Simulation summary

Compound, Theory, Remark, 0 K thermochemical limit for the reaction [eV]
the gas-phase dissociative electron attachment e⁻ + MnOBr2 → MnBr2⁻ + O, PBE0-D3(BJ)//ωB97X-D3(BJ), not checked against measurements, 0.88